Computed values

compound, case, theory, remark, result
amorphous InGaZnO₄, "Zn atom (neighbours O at 1.93, 1.99, 2.05 and 2.08 Å; H at 1.74 Å; nearest metal Zn at 3.09 Å; 1.74 Å from the defect) at an O vacancy holding two H (charge +1; as two H on metals; the missing O was bonded to 2 In, 1 Ga and 1 Zn; nearest metals In at 2.1 Å, Zn at 2.2 Å, Ga at 2.3 Å, In at 2.7 Å and Zn at 3.1 Å)", LAK on r2SCAN geometries, a learned potential made the glass; the structure isn't a minimum in HSE06; the isotropic part lacks core polarization; this form is never the stable one in HSE06, isotropic ⁶⁷Zn hyperfine coupling -53.4 MHz; principal ⁶⁷Zn hyperfine value (smallest in size) -32.3 MHz; principal ⁶⁷Zn hyperfine value (middle in size) -57.3 MHz; principal ⁶⁷Zn hyperfine value (largest in size) -70.6 MHz
amorphous SiO2 with 4.1 OH per nm², "reaction O-H* + Ru(dmpd)2 → O-Ru(dmpd)* + Hdmpd (Ru(dmpd)2 = bis(2,4-dimethylpentadienyl)ruthenium) at a full inhibitor layer of acetic acid (bound by AcOH + OH* → C2H3O2* + H2O; 3.4 per nm²), less one molecule per cell,, 1.45 nm² cell", r2SCAN+rVV10, not checked against measurements; a spectator ligand has slipped on or left its metal; one patch of a glass that a learned potential made; the slab has a lower form, reaction energy (from the separated reactants to the adsorbed products) 0.37 eV
cyclo-C(CHCH₂)CCHCHCH adsorbed on Ru(101̄5), -, r2SCAN+rVV10//rev-vdW-DF2, the same calculation in rev-vdW-DF2 missed its lab check, formation energy (against CH4(g) and H2(g)) 5.65 eV
free-standing (1̄11) slab of monoclinic (P21/c) HfO₂ with 5 cation layers, "adsorbate: O as peroxide, atoms added per face per cell: 4, cell area: 44 Å²", r2SCAN+rVV10, not checked against measurements, mean bond length of O bound to 3 cations (at the surface) 2.06 Å; mean Bader charge of O bound to 3 cations (at the surface) -1.28 e; mean bond length of O bound to 4 cations (at the surface) 2.20 Å; mean Bader charge of O bound to 4 cations (at the surface) -1.34 e; mean bond length of peroxide O bound to 1 cation (at the surface) 2.01 Å; mean Bader charge of peroxide O bound to 1 cation (at the surface) -0.50 e